First-principles data

DFT-LDA run on Mn2Ru4Al3In3 (I4/mmm, No. 139), on the lattice of Mn2Fe4Al3In3 finished: density of electronic states g(E) within roughly 0.4 eV on either side of the Fermi level = 0.989 states/eV per atom, near-EF spin polarization = -17.19 %, highest spin magnetic moment among all atomic sites = 2.964 Bohr magnetons
r2SCAN meta-GGA run on Ti2TaZrN4 (I4/mmm, No. 139) finished: volume per atom = 10.5 Å^3/atom
mBEEF run on V3Cr5 (P4/mmm) finished: volume per atom = 11.7 Å^3/atom
DFT-LDA run on Ga2Se2Te (I41md, No. 109) (remark: without LO-TO splitting) finished: ω_max(Γ) = 291 cm-1